{"formula": "the CsCl-type RhAl(110) / 7 atomic planes of N-terminated rock-salt TaN(111) / CsCl-type RhAl(110) junction", "case": "listed from the bottom up, matched at 8:12:8 surface cells, strained by up to 2.9%, each crystal's close-packed rows turned from the last one's by 7° then 7°", "xc": "r2SCAN + Landauer transport", "remark": "this method missed its lab check on sharp joins of pure metals; an idealized interface; a layer is distorted or partly rebuilt", "specific resistance (resistance × area) [fΩ m²]": 50.0, "R̄ [%]": 95.3, "area-normalized Landauer conductance [×10¹⁵ S/m²]": 0.01904}